{"formula": "alpha-quartz silica", "case": "Liᵢ-C_O complex, net magnetization 2 μB (q = +1), 1 μB (q = 0), metastable geometry for q = +1", "xc": "HISS", "remark": "the pair isn't bound at some charges", "mass-weighted displacement ΔQ between the charge states (+1/0) [amu^½ Å]": 1.95, "largest displacement of an atom between the charge states (+1/0) [Å]": 0.22}
{"formula": "magnesium oxide", "case": "Os_Mg, spin magnetic moments of 1 and 0 μB in charge states +1 and 0, respectively", "xc": "DD-r2SCAN", "mass-weighted displacement ΔQ between the charge states (+1/0) [amu^½ Å]": 1.07, "largest displacement of an atom between the charge states (+1/0) [Å]": 0.09}
{"formula": "rhombohedral LaAlO3", "sg": "R-3c", "case": "vanadium (V, which isn't a vacancy) on Al's site, net spin 1 μB at charge +1 and 2 μB at charge 0", "xc": "HISS", "mass-weighted displacement ΔQ between the charge states (+1/0) [amu^½ Å]": 1.88, "largest displacement of an atom between the charge states (+1/0) [Å]": 0.12}
{"formula": "β-gallium oxide", "case": "V_Ga-Mg_Ga complex, Ga sites with 4 O ligands, mean bond length 1.84 Å, and 6 O ligands, mean bond length 2.00 Å, net spin moment 2 μB when the charge is -2 and 1 μB when it is -3, metastable geometry at charge -2", "xc": "r2SCAN", "remark": "the pair isn't bound at some charges; an unsure charge correction; its two charges lie on unlike sites", "mass-weighted displacement ΔQ between the charge states (-2/-3) [amu^½ Å]": 2.55, "largest displacement of an atom between the charge states (-2/-3) [Å]": 0.15}
{"formula": "gallium nitride", "case": "S_N-Li_Ga complex, spin magnetic moments of 1 and 0 μB in charge states 0 and -1, respectively", "xc": "r2SCAN", "mass-weighted displacement ΔQ between the charge states (0/-1) [amu^½ Å]": 1.34, "largest displacement of an atom between the charge states (0/-1) [Å]": 0.11}
{"formula": "cubic indium oxide", "case": "Cd_In, 6-coordinate In site, mean In–O bond length 2.19 Å, spin-only moments 2 μB (charge +1) and 1 μB (charge 0)", "xc": "DD-r2SCAN", "remark": "the same atoms are lower as another defect", "mass-weighted displacement ΔQ between the charge states (+1/0) [amu^½ Å]": 3.71, "largest displacement of an atom between the charge states (+1/0) [Å]": 0.19}
{"formula": "ordered Hf₀.₅Zr₀.₅O₂", "sg": "Pc", "case": "Hᵢ-Al_Zr complex, spin magnetic moments of 0 and 1 μB in charge states 0 and -1, respectively", "xc": "HSE06", "remark": "one charge is never the lowest (negative U)", "mass-weighted displacement ΔQ between the charge states (0/-1) [amu^½ Å]": 2.29, "largest displacement of an atom between the charge states (0/-1) [Å]": 0.19}
{"formula": "gallium phosphide", "case": "Pd_Ga, spin magnetic moments of 2 and 3 μB in charge states +1 and 0, respectively", "xc": "HISS", "remark": "the spin is unsure", "mass-weighted displacement ΔQ between the charge states (+1/0) [amu^½ Å]": 1.61, "largest displacement of an atom between the charge states (+1/0) [Å]": 0.10}
{"formula": "monoclinic hafnium oxide", "sg": "P2₁/c", "case": "Ta_Hf-Ba_Hf complex, spin magnetic moments of 0 and 1 μB in charge states +1 and 0, respectively", "xc": "r2SCAN", "remark": "one charge is never the lowest (negative U)", "mass-weighted displacement ΔQ between the charge states (+1/0) [amu^½ Å]": 4.91, "largest displacement of an atom between the charge states (+1/0) [Å]": 0.46}
{"formula": "4H-silicon carbide", "sg": "P6₃mc", "case": "Cᵢ-Mg_Si complex, cubic-like Si lattice site (k), N↑ − N↓ = 1 at charge +1 and 0 at charge 0 (moments in μB), local-minimum but not lowest-energy structure at charge 0", "xc": "HISS", "remark": "it has rearranged away from the named sites", "mass-weighted displacement ΔQ between the charge states (+1/0) [amu^½ Å]": 1.51, "largest displacement of an atom between the charge states (+1/0) [Å]": 0.21}
{"formula": "alpha-alumina", "sg": "R-3c", "case": "As_Al, spin magnetic moments of 0 and 1 μB in charge states +2 and +1, respectively", "xc": "HISS", "remark": "one charge is never the lowest (negative U)", "mass-weighted displacement ΔQ between the charge states (+2/+1) [amu^½ Å]": 1.70, "largest displacement of an atom between the charge states (+2/+1) [Å]": 0.18}
{"formula": "Si_Al defect near the interface between amorphous Al₂O₃ and the amorphous SiO₂ beneath it", "case": "4.9 Å deep in the a-Al₂O₃ layer measured from interface 2, bonded to 5 O", "xc": "HSE06", "remark": "one site in one model; a metastable level; the glass itself may hold the carrier; involves a charge at which the stack's own anions bond to each other; this method missed its lab check; includes rebonding", "mass-weighted displacement ΔQ between the charge states (+3/+2) [amu^½ Å]": 4.4}
{"formula": "gallium arsenide", "case": "Hᵢ-Ga_As complex, spin magnetic moments of 0 and 1 μB in charge states +1 and 0, respectively", "xc": "HISS", "remark": "the spin is unsure", "mass-weighted displacement ΔQ between the charge states (+1/0) [amu^½ Å]": 4.30, "largest displacement of an atom between the charge states (+1/0) [Å]": 0.34}
{"formula": "silicon", "case": "Ir_Si, spin magnetic moments of 0 and 1 μB in charge states +1 and 0, respectively", "xc": "DD-r2SCAN", "mass-weighted displacement ΔQ between the charge states (+1/0) [amu^½ Å]": 2.10, "largest displacement of an atom between the charge states (+1/0) [Å]": 0.12}
{"formula": "gallium antimonide", "case": "V_Ga, spin magnetic moments of 1 and 0 μB in charge states -2 and -3, respectively", "xc": "r2SCAN", "remark": "depends on the cell's size", "mass-weighted displacement ΔQ between the charge states (-2/-3) [amu^½ Å]": 1.78, "largest displacement of an atom between the charge states (-2/-3) [Å]": 0.06}
{"formula": "β-silicon nitride", "case": "Hf_Si-C_Si complex, net magnetization 1 μB (q = +1), 0 μB (q = 0), metastable geometry for q = +1", "xc": "HSE06", "mass-weighted displacement ΔQ between the charge states (+1/0) [amu^½ Å]": 2.27, "largest displacement of an atom between the charge states (+1/0) [Å]": 0.14}
{"formula": "C", "sg": "Fd-3m", "case": "Y on C's site, net spin 1 μB at charge +2 and 0 μB at charge +1", "xc": "HSE06", "remark": "may be a broken-symmetry spin state; the spin is unsure", "mass-weighted displacement ΔQ between the charge states (+2/+1) [amu^½ Å]": 2.64, "largest displacement of an atom between the charge states (+2/+1) [Å]": 0.25}
{"formula": "IGZO", "sg": "P2/m", "case": "Hᵢ-N_O complex, with an ordered cation distribution, O site with local environment 2 Ga + 2 Zn, mean neighbour distance 2.03 Å, net spin moment 1 μB when the charge is +1 and 0 μB when it is 0, in a metastable geometry when it is 0", "xc": "DD-r2SCAN", "remark": "one charge is never the lowest (negative U); the pair isn't bound at some charges", "mass-weighted displacement ΔQ between the charge states (+1/0) [amu^½ Å]": 4.86, "largest displacement of an atom between the charge states (+1/0) [Å]": 0.42}
{"formula": "H_i close to the Ge(110)–GeO₂ boundary", "case": "2.4 Å deep in the Ge from interface 2, bonds to 2 Ge at charge +1 vs. 1 Ge at charge -1", "xc": "HSE06", "remark": "one site in one model; this method missed its lab check; includes rebonding", "mass-weighted displacement ΔQ between the charge states (+1/-1) [amu^½ Å]": 8.7}
{"formula": "diamond-cubic Ge", "sg": "Fd-3m", "case": "Al on Ge's site next to S on Ge's site, net spin 0 μB at charge +1 and 1 μB at charge 0", "xc": "HSE06", "remark": "depends on the cell's size", "mass-weighted displacement ΔQ between the charge states (+1/0) [amu^½ Å]": 1.33, "largest displacement of an atom between the charge states (+1/0) [Å]": 0.06}
{"formula": "O interstitial near the amorphous ZrO₂/amorphous Al₂O₃ interface", "case": "site in a-Al₂O₃ at 5.1 Å from interface no. 2, bound to 2 O in the +2 state and to 3 Al in the -2 state", "xc": "HSE06", "remark": "one site in one model; a metastable level; its depth differs with its charge; this method missed its lab check; includes rebonding", "mass-weighted displacement ΔQ between the charge states (+2/+1) [amu^½ Å]": 10.3}
{"formula": "α-quartz germanium dioxide", "case": "Al_Ge, net magnetization 2 μB (q = +1), 1 μB (q = 0), metastable geometry for q = 0", "xc": "r2SCAN", "remark": "one charge would lose its carrier to a band", "mass-weighted displacement ΔQ between the charge states (+1/0) [amu^½ Å]": 1.51, "largest displacement of an atom between the charge states (+1/0) [Å]": 0.12}
{"formula": "Ga vacancy near the pseudomorphic Al₀.₅Ga₀.₅N/GaN(0001) interface", "case": "in Al₀.₅Ga₀.₅N, 3.5 Å from interface 2 (GaN (000-1), N face, against Al₀.₅Ga₀.₅N), 4 N neighbours", "xc": "HSE06", "remark": "one site in one model; the defect moves or rebonds away from this site; this method missed its lab check; includes rebonding", "mass-weighted displacement ΔQ between the charge states (+3/0) [amu^½ Å]": 11.3}
{"formula": "sinoite (disilicon dinitride oxide)", "case": "Ti_Si, spin magnetic moments of 0 and 1 μB in charge states 0 and -1, respectively", "xc": "HSE06", "mass-weighted displacement ΔQ between the charge states (0/-1) [amu^½ Å]": 1.69, "largest displacement of an atom between the charge states (0/-1) [Å]": 0.22}